Within r²SCAN, a Si-on-N antisite defect complexed with a N vacancy defect in beta-Si$_{3}$N$_{4}$ (on the N site with 3 Si neighbours at a mean 1.73 Å and the N site with 3 Si neighbours at a mean 1.74 Å, net spin 1 μB at charge +3 and 0 μB at charge +2) (remark: the pair isn't bound at some charges; one charge would lose its carrier to a band) is found to have a configuration coordinate displacement ΔQ for the +3/+2 transition of 1.15 amu^½ Å and a largest atom displacement on changing charge state, +3/+2 of 0.12 Å.
Vanadium incorporated on the Hf sublattice in baddeleyite-type HfO$_{2}$ (net spin 0 μB at charge +1 and 1 μB at charge 0) was studied in r²SCAN, where its configuration coordinate displacement ΔQ for the +1/0 transition equals 2.13 amu^½ Å and its largest atom displacement on changing charge state, +1/0 equals 0.19 Å.